DFT results

r2SCAN+rVV10 gives the reaction Te(C2H5)2(g) → TeC2H5* + C2H5* (dissociative adsorption; TeC2H5 goes to the Ga atom and C2H5 to the As atom) at two bonded surface atoms (bare Ga and bare As) on GaAs(110) clean surface (1.35 nm² surface cell) a Te-Ga distance at the transition state (a bond that the reaction forms) of 2.73 Å, a C-As distance at the transition state (a bond that the reaction forms) of 2.66 Å, a Te-C distance at the transition state (a bond that the reaction breaks) of 2.98 Å and a lower bound on the transition state's imaginary frequency of 272 cm-1.